Ta(NMe2)5 adsorbed on bare θ-TaN(0001), ending in Ta, coverage 1.12 per nm², intact / rev-vdW-DF2 (remark: the surface is metastable, as it has a lower form; at best metastable, as a reacted form is lower in r2SCAN+rVV10) / shortest bond from adsorbate N to surface Ta 2.28 Å